Calculated properties

* Ta2MoGa (P4/mmm): r2SCAN meta-GGA density of states N(E) averaged over approximately EF ± 0.2 eV 0.558 states/eV per atom, intraband plasma frequency ωp (isotropic average) 4.372 eV, ħω_p,ab 4.540 eV, Drude plasma energy ħω_p along the c axis 4.016 eV, bulk resistivity × MFP, directional mean 12.33 10⁻¹⁶ Ω m², in-plane ρ0 × λ (⊥ c) 11.80 10⁻¹⁶ Ω m²
* AuCu4Pd (F-43m, #216): HSE06 hybrid DFT Poisson's ratio (Voigt–Reuss–Hill average) 0.321, speed of sound (longitudinal, polycrystalline) 4.282 km/s, transverse sound velocity vt of the polycrystalline aggregate 2.200 km/s, elastic-constant Debye temperature TD 308.9 K
* IrRuCu2Al4 (Cmm2, #35): mBEEF cell volume per atom 13.1 Å³ per atom
* RbAgTe (P63/mmc): DFT (PBEsol) (remark: without LO-TO splitting) ω_max(Γ) 146 cm^-1
* Cs2SnGeF2Br4 (Pm): HSE06 hybrid DFT cell volume per atom 32.4 Å³ per atom
* BaAlGaSe4 (Ama2, #40): DFT (PBEsol) cell volume per atom 28.0 Å³ per atom
* MgHg5Se4Te2 (P3m1, #156), biaxially strained by +1% in the (0001) plane: LC-ωPBE calculated E_gap 4.18 eV
* NaLiCdI4 (P2/m, #10): r²SCAN+D3(BJ)-ATM electron band mass 0.47 m₀
* ScCu2GaO4 (P-3m1, #164): v2-sregTM electron band mass 0.49 m₀
* Ba2OsBiO6 (R-3), at 1.5 GPa: HISS (remark: not the ground state; without LO-TO splitting) ω_max(Γ) 802 cm^-1
* Hf3Rh2Cu (P4/mmm, #123): r2SCAN meta-GGA min. optical phonon freq. at Γ (imag. as negative) 56.97 cm^-1
* KYPo2 (P63/mmc, #194): HSE06 hybrid DFT calculated smallest direct gap 2.377 eV